Computed values

HSE06 at r2SCAN's lattice predicts that the S_C-O_C associate in 4H-carborundum (4H structure, charge state 0, defect point group C1) (remark: the structure may be metastable in r2SCAN) has a mean O–Si distance (defect O to 2 Si neighbours) of 1.647 Å.